compound; system; theory; remark; thermochemical threshold at 0 K [eV]
Cl⁻ production by DEA to gas-phase NiHCl with NiH as the neutral fragment; -; CCSD(T)//ωB97X-D3(BJ); not checked against measurements; -0.15
gas-phase dissociative electron attachment e⁻ + TiCl4(SMe2) → TiCl3(SMe2) + Cl⁻; -; r2SCAN-D4//ωB97X-D3(BJ); not checked against measurements; 0.03
gas-phase dissociative electron attachment e⁻ + Ge(O)Me2 → Ge(O)Me + CH3⁻; -; PBE0-D3(BJ)//ωB97X-D3(BJ); not checked against measurements; 2.87
gas-phase dissociative ionization e⁻ + TaCpCl4 → TaCpCl3 + Cl⁺ + 2 e⁻; -; ωB97M-V//ωB97X-D3(BJ); not checked against measurements; 16.25
process MnO3Cl(g) + e⁻ → MnO2Cl(g) + O⁺(g) + 2e⁻; -; ωB97M-V//ωB97X-D3(BJ); "not checked against measurements; unsure, as CCSD(T) disagrees; the double hybrid and the other functionals disagree; a ground state's spin is unsure"; 16.26
gas-phase dissociative electron attachment e⁻ + Ni(MeCp)F → NiF⁻ + MeCp; -; B2GP-PLYP-D3(BJ)//ωB97X-D3(BJ); "not checked against measurements; a ground state's spin is unsure"; 2.15
process ReH2(g) + e⁻ → ReH(g) + H⁺(g) + 2e⁻; -; B2GP-PLYP-D3(BJ)//ωB97X-D3(BJ); "not checked against measurements; a ground state's spin is unsure"; 16.03
gas-phase dissociative electron attachment e⁻ + HfMeF → HfMe + F⁻; -; CCSD(T)//ωB97X-D3(BJ); "not checked against measurements; the spin-orbit correction may lower a closed shell slightly too much"; 3.56
gas-phase dissociative ionization e⁻ + Mo(cod)(CO)3 → Mo(CO)3⁺ + cod + 2 e⁻; cod: 1,5-cyclooctadiene; r2SCAN-D4//ωB97X-D3(BJ); not checked against measurements; 10.60
gas-phase dissociative ionization e⁻ + SnH3(SMe) → SnH3⁺ + SMe + 2 e⁻; -; PBE0-D3(BJ)//ωB97X-D3(BJ); not checked against measurements; 10.48
gas-phase electron-impact dissociative ionization e + CH2Br2 → CH2Br⁺ + Br + 2e; -; CCSD(T)//ωB97X-D3(BJ); -; 11.27
the gas-phase dissociative electron attachment e⁻ + InMe(OiPr) → InMe + OiPr⁻; -; CCSD(T)//ωB97X-D3(BJ); not checked against measurements; 0.14
gas-phase dissociative electron attachment e⁻ + GeH2(tBu) → GeH2 + tBu⁻; -; B2GP-PLYP-D3(BJ)//ωB97X-D3(BJ); not checked against measurements; 2.01
the gas-phase ion-pair formation e⁻ + RhCl2Br → RhClBr⁺ + Cl⁻ + e⁻; -; CCSD(T)//ωB97X-D3(BJ); "not checked against measurements; a ground state's spin is unsure"; 8.45
gas-phase dissociative electron attachment e⁻ + BCl3(NCMe) → BCl2(NCMe)⁻ + Cl; NCMe: acetonitrile; B2GP-PLYP-D3(BJ)//ωB97X-D3(BJ); not checked against measurements; 2.17
gas-phase negative ion formation via e⁻ + AlClBr2 → AlBr2⁻ + Cl; -; PBE0-D3(BJ)//ωB97X-D3(BJ); not checked against measurements; 2.37
gas-phase dissociative ionization e⁻ + MoO2Cl2(NHMe2) → MoO2Cl2⁺ + HNMe2 + 2 e⁻; -; PBE0-D3(BJ)//ωB97X-D3(BJ); not checked against measurements; 12.39
gas-phase dissociative ionization e⁻ + Rh(C4H6) → Rh + 1,3-C4H6⁺ + 2 e⁻; ligand: butadiene; B2GP-PLYP-D3(BJ)//ωB97X-D3(BJ); "not checked against measurements; a ground state's spin is unsure; an atom's spin-orbit lowering may be too small"; 10.98
electron-impact ion-pair formation from gas-phase InFI2 giving InI2⁺ and F⁻; -; PBE0-D3(BJ)//ωB97X-D3(BJ); not checked against measurements; 8.46
gas-phase ion-pair formation e⁻ + SnMe(NH2)3 → Sn(NH2)3⁺ + CH3⁻ + e⁻; -; B2GP-PLYP-D3(BJ)//ωB97X-D3(BJ); "not checked against measurements; a structure keeps a stray imaginary mode"; 9.36
the gas-phase dissociative electron attachment e⁻ + CF3CH2 → CF3⁻ + CH2; parent molecule: 2,2,2-trifluoroethyl radical; r2SCAN-D4//ωB97X-D3(BJ); not checked against measurements; 2.86
gas-phase dissociative electron attachment e⁻ + Ga(C5Me5) → Ga⁻ + C5Me5; -; r2SCAN-D4//ωB97X-D3(BJ); "not checked against measurements; an atom's spin-orbit lowering may be too small"; 2.86
the gas-phase dissociative electron attachment e⁻ + Zn(OMe) → Zn + OCH3⁻; -; ωB97M-V//ωB97X-D3(BJ); not checked against measurements; -0.40
H⁻ production by DEA to gas-phase IrH(PF3) with Ir(PF3) as the neutral fragment; -; B2GP-PLYP-D3(BJ)//ωB97X-D3(BJ); "not checked against measurements; includes a large, rough spin-orbit shift"; 2.20